Simulation summary

We ran r²SCAN on Zn3Pt2RhZrY2 (Amm2, #38) and found that its Y 4d contribution to N(EF) in states per eV per Y atom is 0.79, its Zr 4d contribution to N(EF) in states per eV per Zr atom is 1.18, its Rh 4d contribution to N(EF) in states per eV per Rh atom is 0.39, its Pt 5d contribution to N(EF) in states per eV per Pt atom is 0.16 and its Zn 3d contribution to N(EF) in states per eV per Zn atom is 0.008.